| Compound | Symmetry | Theory | Remark | top zone-centre optical mode [cm^-1] |
|---|---|---|---|---|
| MnNi9Pt2 | P4/mmm | MACE-MPA-0 (machine-learned potential) | without LO-TO splitting | 240 |
| ReS3SeW | P3m1 | PBE+D3(BJ) | without LO-TO splitting | 413 |